Calculations on the Ca 2p photoelectron line of tetragonal CaPd2P2 (I4/mmm, #139) (reference: calcium, in space group 225) with DFT (r2SCAN) yield a binding energy relative to the Fermi level of 345.52 eV, a BE shift of -0.68 eV, an initial-state term of the binding energy shift ΔEB of -1.25 eV and a core-level shift due to final-state effects of 0.57 eV.
With DFT (r2SCAN), we obtain for the Sc 2p core level of B2 ScAl (Pm-3m) (reference: scandium, in space group 194) a binding energy relative to the Fermi level of 398.48 eV, a BE shift of 0.18 eV, an initial-state term of the binding energy shift ΔEB of 0.04 eV and a core-level shift due to final-state effects of 0.14 eV.
With DFT (r2SCAN), we obtain for the Ti 2p photoelectron line of trigonal Ti6O (P-31c, #163) (reference: titanium, in space group 194) a binding energy relative to the Fermi level of 453.83 eV, a BE shift of 0.03 eV, an initial-state term of the binding energy shift ΔEB of 0.00 eV and a core-level shift due to final-state effects of 0.04 eV.
With hybrid DFT (HSE06), we obtain for the P 2p3/2 photoelectron line of tetragonal BaNi2P2 (I4/mmm, #139) a binding energy relative to the Fermi level of 128.49 eV.
With hybrid DFT (HSE06), we obtain for the In 3d5/2 photoelectron line of bct indium metal a binding energy relative to the Fermi level of 441.45 eV.
With DFT (r2SCAN), we obtain for the Zr 3d photoelectron line of hexagonal Zr6FeAl2 (P-62m, #189) (reference: zirconium, in space group 194) a binding energy relative to the Fermi level of 178.55 eV, a BE shift of -0.25 eV, an initial-state term of the binding energy shift ΔEB of -0.29 eV and a core-level shift due to final-state effects of 0.04 eV.
Calculations on the N 1s photoelectron line of tetragonal ordered Hf0.5Ti0.5N (P4/mmm, #123) (reference: TiN, in space group 225) with DFT (r2SCAN) yield a binding energy relative to the Fermi level of 397.40 eV, a BE shift of 0.23 eV, an initial-state term of the binding energy shift ΔEB of 0.16 eV and a core-level shift due to final-state effects of 0.07 eV.
Calculations on the Rh 3d photoelectron line of CsCl-type RhIn (Pm-3m, #221) (reference: rhodium, in space group 225) with DFT (r2SCAN) yield a binding energy relative to the Fermi level of 306.75 eV, a BE shift of -0.45 eV, an initial-state term of the binding energy shift ΔEB of -0.66 eV and a core-level shift due to final-state effects of 0.21 eV.
With DFT (r2SCAN), we obtain for the P 2p photoelectron line of orthorhombic tungsten diphosphide (reference: CoP, in space group 62) a binding energy relative to the Fermi level of 129.09 eV, a BE shift of -0.41 eV, an initial-state term of the binding energy shift ΔEB of -0.66 eV and a core-level shift due to final-state effects of 0.24 eV.
With DFT (r2SCAN), we obtain for the Si 2p core level of Cu15Si4 (I-43d) (reference: silicon, in space group 227) a binding energy relative to the Fermi level of 99.51 eV, a BE shift of 0.72 eV, an initial-state term of the binding energy shift ΔEB of 1.07 eV and a core-level shift due to final-state effects of -0.35 eV.
With DFT (r2SCAN), we obtain for the S 2p photoelectron line of hexagonal SnNb3S6 (P6_322, #182) (reference: 2H-TaS2, in space group 194) a binding energy relative to the Fermi level of 161.27 eV, a BE shift of 0.46 eV, an initial-state term of the binding energy shift ΔEB of 0.45 eV and a core-level shift due to final-state effects of 0.01 eV.
Calculations on the O 1s photoelectron line of triclinic Bi6RuO12 (P-1, #2) (reference: IrO2, in space group 136) with DFT (r2SCAN) yield a binding energy relative to the Fermi level of 528.06 eV, a BE shift of -1.94 eV, an initial-state term of the binding energy shift ΔEB of -2.06 eV and a core-level shift due to final-state effects of 0.12 eV.
With DFT (r2SCAN), we obtain for the Sr 3d photoelectron line of orthorhombic SrMgSn (Pnma, #62) (reference: strontium, in space group 225) a binding energy relative to the Fermi level of 133.85 eV, a BE shift of -0.35 eV, an initial-state term of the binding energy shift ΔEB of -0.65 eV and a core-level shift due to final-state effects of 0.31 eV.
Calculations on the O 1s core level of layered perovskite Sr2RuO4 (I4/mmm) (reference: IrO2, in space group 136) with DFT (r2SCAN) yield a binding energy relative to the Fermi level of 529.07 eV, a BE shift of -0.93 eV, an initial-state term of the binding energy shift ΔEB of -1.41 eV and a core-level shift due to final-state effects of 0.48 eV.
Calculations on the In 3d photoelectron line of tetragonal RhIn3 (P4_2/mnm, #136) (reference: indium, in space group 139) with DFT (r2SCAN) yield a binding energy relative to the Fermi level of 444.19 eV, a BE shift of 0.29 eV, an initial-state term of the binding energy shift ΔEB of 0.19 eV and a core-level shift due to final-state effects of 0.11 eV.
Calculations on the Mo 3d core level of A15 Mo3Pt (Pm-3n) (reference: molybdenum, in space group 229) with DFT (r2SCAN) yield a binding energy relative to the Fermi level of 227.52 eV, a BE shift of -0.38 eV, an initial-state term of the binding energy shift ΔEB of -0.14 eV and a core-level shift due to final-state effects of -0.24 eV.
With hybrid DFT (HSE06), we obtain for the Si 2p3/2 photoelectron line of C54 titanium disilicide (Fddd, #70) a binding energy relative to the Fermi level of 98.98 eV.
With DFT (r2SCAN), we obtain for the Bi 4f photoelectron line of trigonal Bi2SbTe3 (P-3m1, #164) (reference: bismuth, in space group 166) a binding energy relative to the Fermi level of 158.10 eV, a BE shift of 1.10 eV, an initial-state term of the binding energy shift ΔEB of 1.08 eV and a core-level shift due to final-state effects of 0.02 eV.
Calculations on the W 4f core level of WAl12 (Im-3) (reference: tungsten, in space group 229) with DFT (r2SCAN) yield a binding energy relative to the Fermi level of 30.16 eV, a BE shift of -1.24 eV, an initial-state term of the binding energy shift ΔEB of -1.12 eV and a core-level shift due to final-state effects of -0.11 eV.
With DFT (r2SCAN), we obtain for the N 1s photoelectron line of cubic Ti7SiN8 (Fm-3m, #225) (reference: TiN, in space group 225) a binding energy relative to the Fermi level of 397.27 eV, a BE shift of 0.10 eV, an initial-state term of the binding energy shift ΔEB of -0.03 eV and a core-level shift due to final-state effects of 0.13 eV.
With DFT (r2SCAN), we obtain for the Ti 2p core level of Ti2ZnN (R-3m) (reference: titanium, in space group 194) a binding energy relative to the Fermi level of 454.12 eV, a BE shift of 0.32 eV, an initial-state term of the binding energy shift ΔEB of 0.29 eV and a core-level shift due to final-state effects of 0.02 eV.
Calculations on the Al 2p photoelectron line of cubic MoAl12 (Im-3, #204) (reference: aluminium, in space group 225) with DFT (r2SCAN) yield a binding energy relative to the Fermi level of 72.20 eV, a BE shift of -0.50 eV, an initial-state term of the binding energy shift ΔEB of -0.54 eV and a core-level shift due to final-state effects of 0.04 eV.
Calculations on the Sr 3d photoelectron line of orthorhombic Sr2PtGe3 (Fmmm, #69) (reference: strontium, in space group 225) with DFT (r2SCAN) yield a binding energy relative to the Fermi level of 133.05 eV, a BE shift of -1.15 eV, an initial-state term of the binding energy shift ΔEB of -1.48 eV and a core-level shift due to final-state effects of 0.33 eV.
Calculations on the Si 2p photoelectron line of tetragonal Ta2Si (ditantalum silicide) (I4/mcm, #140) (reference: silicon, in space group 227) with DFT (r2SCAN) yield a binding energy relative to the Fermi level of 98.85 eV, a BE shift of 0.06 eV, an initial-state term of the binding energy shift ΔEB of 0.13 eV and a core-level shift due to final-state effects of -0.07 eV.
Calculations on the Ti 2p photoelectron line of D019 Ti3Ga (P6_3/mmc, #194) (reference: titanium, in space group 194) with DFT (r2SCAN) yield a binding energy relative to the Fermi level of 453.42 eV, a BE shift of -0.38 eV, an initial-state term of the binding energy shift ΔEB of -0.36 eV and a core-level shift due to final-state effects of -0.01 eV.
Calculations on the Au 4f core level of A15 Ta3Au (Pm-3n) (reference: gold, in space group 225) with DFT (r2SCAN) yield a binding energy relative to the Fermi level of 85.18 eV, a BE shift of 1.18 eV, an initial-state term of the binding energy shift ΔEB of 1.58 eV and a core-level shift due to final-state effects of -0.40 eV.
With hybrid DFT (HSE06), we obtain for the B 1s photoelectron line of tetragonal MoB (molybdenum monoboride) (I4_1/amd, #141) a binding energy relative to the Fermi level of 188.68 eV.
Calculations on the Se 3d photoelectron line of Chevrel-phase Mo3Se4 (reference: 2H-NbSe2, in space group 194) with DFT (r2SCAN) yield a binding energy relative to the Fermi level of 53.40 eV, a BE shift of 0.30 eV, an initial-state term of the binding energy shift ΔEB of 0.29 eV and a core-level shift due to final-state effects of 0.00 eV.
Calculations on the Ti 2p photoelectron line of cubic Ti3MoN4 (Pm-3m, #221) (reference: titanium, in space group 194) with DFT (r2SCAN) yield a binding energy relative to the Fermi level of 454.77 eV, a BE shift of 0.97 eV, an initial-state term of the binding energy shift ΔEB of 1.12 eV and a core-level shift due to final-state effects of -0.15 eV.
Calculations on the Hf 4f core level of Hf5Ga2C3 (R-3m) (reference: hafnium, in space group 194) with DFT (r2SCAN) yield a binding energy relative to the Fermi level of 14.02 eV, a BE shift of -0.18 eV, an initial-state term of the binding energy shift ΔEB of -0.54 eV and a core-level shift due to final-state effects of 0.37 eV.
With DFT (r2SCAN), we obtain for the Ba 3d photoelectron line of tetragonal BaCaAl (I4mm, #107) (reference: barium, in space group 229) a binding energy relative to the Fermi level of 780.07 eV, a BE shift of -0.43 eV, an initial-state term of the binding energy shift ΔEB of -0.49 eV and a core-level shift due to final-state effects of 0.06 eV.
Calculations on the Cr 2p photoelectron line of tetragonal Cr3PdN (P-4m2, #115) (reference: chromium, in space group 229) with DFT (r2SCAN) yield a binding energy relative to the Fermi level of 573.25 eV, a BE shift of -1.01 eV, an initial-state term of the binding energy shift ΔEB of -1.24 eV and a core-level shift due to final-state effects of 0.23 eV.